compound & space group & method & atomic volume [Å³ per atom] \\
\hline
Pd2GeSi & Pmn21 & PBEsol & 15.5 \\
monoclinic ordered In0.75Ga0.25Se & Pm, #6 & PET-OMat-S+D3(BJ) (machine-learned potential) & 28.0 \\